compound	case	functional	remark	middle-anion height above the mean metal plane at s = 2.9 Å [Å]	middle-anion height above the mean metal plane at s = 3.31 Å [Å]	middle-anion height above the mean metal plane at s = 3.61 Å [Å]	middle-anion height above the mean metal plane at s = 3.9 Å [Å]	middle-anion height above the mean metal plane at s = 4.24 Å [Å]	middle-anion height above the mean metal plane at s = 4.54 Å [Å]
single quintuple layer of Al2SeTe2 in the α-In2Se3 type with Se-Al-Te-Al-Te atomic sheets from the bottom	the polar form is the one with its fourfold metal below, uniform polarization reversal at fixed lattice, starting with the fourfold metal below and sixfold above, s is the path length over all atoms	r2SCAN+rVV10	not checked against measurements	-0.10	-0.20	-0.26	-0.32	-0.36	-0.38